{"formula": "Cu2CdGeS2Te2", "sg": "Fmm2", "xc": "GGA-PBEsol", "B_0 [GPa]": 63}
{"formula": "Hf2Ga", "sg": "I4/mmm, no. 139", "xc": "N12", "B_0 [GPa]": 127}
{"formula": "MgCd4Se4S", "sg": "P1, no. 1", "xc": "GGA-PBEsol", "B_0 [GPa]": 53}
{"formula": "YIn2AlN4", "sg": "Pm, no. 6", "xc": "SevenNet-l3i5 (machine-learned potential)", "B_0 [GPa]": 135}